DFT results

Formula & Symmetry & Case & Functional & Result \\
\hline
orthorhombic scandium gallium aluminum nitride ScGaAl2N4 & Pmm2 & +4.5% biaxial strain parallel to (001), zero out-of-plane strain & DSH & calculated smallest direct gap 4.173 eV \\
orthorhombic Ca2SrSiCl2 & Immm & - & LDA & density of states within about 0.2 eV of the Fermi level 0.212 states/eV per atom \\